tetragonal Mg₄In₄Sn (space group I4/mmm) / HSEsol / calculated band gap 0.00 eV
trigonal AcCuTeO₆ (space group P312), Acᵢ×, calculated in a cell of 27 atoms / HSE06 / largest spin moment on one atom 0.753 μB
monoclinic NbB₃ (space group C2/c) / MACE-MPA-0 (machine-learned potential) / bulk modulus 313 GPa
rhombohedral Ti₄Ru (space group R3̄m) / r2SCAN+D3(BJ) / calculated band gap 0.00 eV
TiFeSi (space group P-62m), Ge substituting for Si (next to 3 Fe and 6 Ti), 1 in 9 / PBEsol (remark: doubtful: the average over energy may be far from the value at the Fermi level itself, and can even change the other way) / density of states within about 0.4 eV of the Fermi level 0.665 states/eV per atom / spin polarisation near the Fermi level 32.56 %
monoclinic Cs₂NH₅ (space group Cm) / B3PW91 / volume 21.8 Å³ per atom
(112̄0)-oriented hexagonal SrPdP surface (space group P6₃/mmc), film 6.1 angstroms in thickness / r²SCAN / mean distance to the nearest neighbour 2.592 Å / distance between the film's outermost nuclei 4.089 Å / shortest distance between two atoms 2.301 Å
orthorhombic Sr₂HgP₂ (space group Cmc2₁), Na_Sr (5-fold site), doped with 25% sodium / HSE06 / calculated widest gap near the Fermi level 1.026 eV / calculated gap between filled and empty levels 0.000 eV
AgInTeSe (space group I212121) / LDA / shear modulus (Hill average) 13.74 GPa / Young's modulus (Hill average) 38.09 GPa / energy of mixing from AgInTe2 and AgInSe2 in the I-42d structure 10.87 meV/atom / Poisson's ratio (Hill average) 0.386 / longitudinal speed of sound in a polycrystal 3.486 km/s / transverse speed of sound in a polycrystal 1.504 km/s
tetragonal ordered LaSe₀.₅S₀.₅ (space group P4/mmm), Te_S, site fraction 1/8 / PET-MAD-S 1.6 (machine-learned potential) / substitution energy 1.27 eV
Re2SSe2Te (space group P-1), sheet, 1 layer / HISS / mean electron mass 2.71 electron masses
LiNbFeSn (space group F-43m) / HISS / calculated band gap 1.39 eV
(010)-oriented orthorhombic Na₂AuCoO₄ surface (space group Amm2), film 9.0 angstroms in thickness / HISS (remark: not the ground state) / calculated band gap 3.30 eV
rhombohedral Sc₂Co₃Pt (space group R3̄m), Oᵢ×, pure-element reservoirs, 24-atom supercell / LDA (remark: doubtful: it includes the strain energy of another functional's geometry) / defect formation energy -3.35 eV
trigonal CdGa₂SiO₆ (space group P3̄m1), V_Ga×, calculated in a cell of 40 atoms / r2SCAN+D3(BJ)-ATM / calculated widest gap near the Fermi level 1.110 eV / calculated gap between filled and empty levels 0.000 eV
TaNb2Fe8Al (space group P3m1), Co substituting for Fe (site 2 of 4), 1 in 24 / PBEsol (remark: doubtful) / substitution energy -0.03 eV
(112̄0)-oriented hexagonal V₄InGaC₂ surface (space group P6̄m2), film 7.4 angstroms in thickness / r2SCAN+rVV10 / density of states within about 0.2 eV of the Fermi level 0.681 states/eV per atom
(101)-oriented tetragonal PrCo₂B₂ surface (space group I4/mmm), film 13.2 angstroms in thickness / PBEsol / net moment 0.42 μB per atom
triclinic Ag₂HgGeTe₃S (space group P1) / PBE0 (remark: doubtful: it includes the strain energy of another functional's geometry) / energy of mixing from Ag2HgGeTe4 and Ag2HgGeS4 in the I-4 structure 16.82 meV/atom
PbSnS2 (space group R-3m), Sb substituting for Sn, 1 in 7 / r2SCAN+rVV10 (remark: doubtful) / substitution energy 1.26 eV
hexagonal LaPt₆Ga₄ (space group P6̄m2), La_Ga× (9-fold site), calculated in a cell of 33 atoms / r²SCAN / mean outward shift of the defect site's first shell of neighbours 0.243 Å / largest shift of a host atom 0.577 Å
monoclinic BeHg₅Te₆ (space group Cm), Ag_Hg (site 1 of 3), site fraction 1/15 / r2SCAN+D3(BJ)-ATM / substitution energy 0.51 eV
(110)-oriented orthorhombic Zr₃FeN surface (space group Cmcm), film 9.3 angstroms in thickness / HSE06 / work function 3.00 eV
Y3Rh2Au3, (10-10) film, about 12 Å thick (on the ordered crystal's own axes) / r²SCAN / density of states within about 0.2 eV of the Fermi level 0.420 states/eV per atom